PBE run on La₂YLuO₆ in P3m1, V_{O}× center (next to 3 La and 1 Y), 30-atom host supercell, chemical potentials taken from the elemental phases finished: formation energy = 6.45 eV
PBEsol run on YSi₂TaO₈ in I4̄m2, V_{O}× center (site 1 of 2), 36-atom host supercell, chemical potentials taken from the elemental phases finished: formation energy = 5.71 eV
PBEsol run on NiFe in R3̄m, Ni_{Fe}× center, 32-atom supercell, Ni-rich conditions finished: formation energy = -0.22 eV
r2SCAN run on NbSnS₂ in P6₃/mmc, V_{Sn}× center, 32-atom host supercell, chemical potentials taken from the elemental phases (remark: doubtful: it includes the strain energy of another functional's geometry) finished: formation energy = 0.84 eV
SevenNet-l3i5 (machine-learned potential) run on Pb2ZrTiO6 in Pmm2, neutral O vacancy (next to 1 Zr), 30-atom cell, from the pure elements finished: formation energy = 4.77 eV
MACE-MPA-0 (machine-learned potential) run on HfZrTi₄N₆ in P1̄, V_{Ti}× center (site 1 of 2), 24-atom host supercell, chemical potentials taken from the elemental phases finished: formation energy = 3.41 eV
LDA run on TlBiS₂ in R3̄m, V_{S}× center, 28-atom host supercell, chemical potentials taken from the elemental phases (remark: doubtful) finished: formation energy = 1.86 eV
PBEsol run on Cs₂PtCl₃F₃ in Fmm2, V_{Pt}× center, 36-atom host supercell, chemical potentials taken from the elemental phases (remark: doubtful: the cell's symmetry or starting geometry may have kept it from a lower structure) finished: formation energy = 4.48 eV
PET-OMat-S (machine-learned potential) run on alpha-Na₂MgPb, V_{Na}× center, 32-atom host supercell, chemical potentials taken from the elemental phases finished: formation energy = 0.64 eV
r2SCAN run on ThGa in Pnma, V_{Th}× center (site 2 of 2), 32-atom supercell, Ga-rich conditions finished: formation energy = 2.19 eV
r2SCAN+SOC run on PtTl2 in I4/mcm, neutral Tl-on-Pt antisite, 24-atom cell, Tl-rich (remark: doubtful: it includes the strain energy of another functional's geometry) finished: formation energy = 1.02 eV
PET-OMAD-S (machine-learned potential) run on ordered CdS₀.₅Se₀.₅ in P3m1, S_{Se}× center, 36-atom host supercell, chemical potentials taken from the elemental phases finished: formation energy = -0.16 eV